Computed values

Formula, Symmetry, Case, Functional, Remark, Result
tetragonal SnSi₄C₅, "I4̄m2, no. 119", shear strain of +1.8% between the [100] and [001] directions, PBE, -, strain energy per atom 2.200 meV per atom; shear stress σ_s 3.394 GPa
HfTi3O8, Cm, -1% biaxial strain in the (100) plane, PW91, -, strain energy per atom 2.066 meV per atom; mean in-plane stress σ_∥ (positive = tensile) -2.596 GPa
orthorhombic Ga₄PAs₃, "Amm2, no. 38", uniaxial [100] strain of +2.4%, PBE, -, strain energy per atom 4.210 meV per atom; σ_uniaxial (tensile > 0) 2.480 GPa
monoclinic InCu₇O₄ (indium copper oxide), "P2/m, no. 10", uniaxial [001] strain of +1.5%, PBE, -, strain energy per atom 0.358 meV per atom; σ_uniaxial (tensile > 0) 0.620 GPa
tetragonal Ba₃SnTi₂O₉ (barium tin titanium oxide), "P4/mmm, no. 123", biaxially strained by +0.5% in the (100) plane, r2SCAN+D3(BJ)-ATM, -, strain energy per atom 0.709 meV per atom; mean in-plane stress σ_∥ (positive = tensile) 1.704 GPa
triclinic LiCuMn₂O₄ (lithium copper manganese oxide), "P1̄, no. 2", biaxially strained by -1.2% in the (001) plane, PET-OMat-S (machine-learned potential), -, strain energy per atom 2.352 meV per atom; mean in-plane stress σ_∥ (positive = tensile) -2.580 GPa
orthorhombic SiGe, "Imm2, no. 44", biaxially strained by -2.25% in the (100) plane, PET-OMAD-S (machine-learned potential), -, strain energy per atom 10.91 meV per atom; mean in-plane stress σ_∥ (positive = tensile) -3.603 GPa
orthorhombic Fe₄CoNi intermetallic, "Amm2, no. 38", shear strain of +1.5% between the [010] and [100] directions, MEAM (force field), -, strain energy per atom 1.077 meV per atom; shear stress σ_s 1.978 GPa
orthorhombic Fe₆CoNi intermetallic, "Amm2, no. 38", "(001) biaxial strain, ε_∥ = +1%, ε_⊥ = 0", PBEsol, doubtful, strain energy per atom 2.659 meV per atom
monoclinic Pd₃IrPt₂Ge₃ (palladium iridium platinum germanide), "Pm, no. 6", "(010) biaxial strain, ε_∥ = +3%, ε_⊥ = 0", PET-OMat-S (machine-learned potential), -, strain energy per atom 30.57 meV per atom; mean in-plane stress σ_∥ (positive = tensile) 9.632 GPa
orthorhombic Sn₂GeSi, "Pmm2, no. 25", uniaxial [001] strain of -0.5%, PBE, -, strain energy per atom 0.142 meV per atom; σ_uniaxial (tensile > 0) -0.301 GPa
BaSnNb2O6, P4/mmm, -1% biaxial strain in the (001) plane, SevenNet-0 (machine-learned potential), -, strain energy per atom 2.908 meV per atom; mean in-plane stress σ_∥ (positive = tensile) -3.371 GPa